Calculated properties

Mg2Cd3Se3Te2 in No. 160 by DFT-PBEsol -> enthalpy of formation -0.70 eV per atom
Hg4Si3GeS4 in No. 8 by DFT (r2SCAN) -> enthalpy of formation -0.06 eV per atom
CaRh2GaSi in I4mm by MS0 (remark: doubtful: it includes the strain energy of another functional's geometry) -> enthalpy of formation -0.84 eV per atom
Ca8ZnCd3Si4 in No. 221 by optB88-vdW (remark: doubtful: it includes the strain energy of another functional's geometry) -> enthalpy of formation -0.50 eV per atom